Simulation summary

Within TPSS, CoCl2 in P-3m1 is found to have a net spin moment of 1.00 Bohr magnetons per atom.
The (010) surface of GeSiO4 in Cmmm (12.3 Å film) was studied in LAK, where its computed lowest direct band-gap energy E_dir equals 3.026 eV.